ωB97X-D3(BJ) predicts that the saddle point on the gas-phase oxygen-transfer path from Ir(CH2CHCH2)(CO)2 + N2O to IrO(CH2CHCH2)(CO)2 + N2 (singlet pathway, elementary step 1 of 2) has a N-O bond length (bond that breaks during the reaction) of 1.64 Å, a MBO of the N–O bond that breaks in the reaction of 0.54, a distance between the Ir and O atoms that become bonded in the reaction of 2.24 Å and an Ir-O Mayer bond order (bond formed by the reaction) of 0.51.